Simulation summary

At the DFT (r2SCAN) level, a Zn atom (bonded to 4 O; 3.51 Å from the defect) at interstitial H (charge -1; as H on metal; nearest metals In at 1.9 Å, In at 2.0 Å, Zn at 2.2 Å, Ga at 3.2 Å and Zn at 3.3 Å) in underdense amorphous InGaZnO₄ of density 5.53 g/cm³ (remark: not checked against measurements; a learned potential made the glass; usually not the lowest form at this charge; without the cell's charged background, about 0.2 eV higher per unit of positive charge; with the core hole its sign may differ) shows a ΔEB(Zn 1s, initial state) with respect to the pristine-film Zn average of 0.25 eV and a defect-induced initial-state shift in the Zn 1s binding energy of the same atom of -0.15 eV.